First-principles data

compound & theory & γ [J/m^2] & chemical-potential margin to the nearest phase boundary [eV] & E$_{seg}$ [eV] \\
\hline
Sn impurity in strained Si(001) under Cl (ε = +2%, Δμ_Cl = −0.06 eV) & LDA & 0.377 & 0.97 & -0.108 \\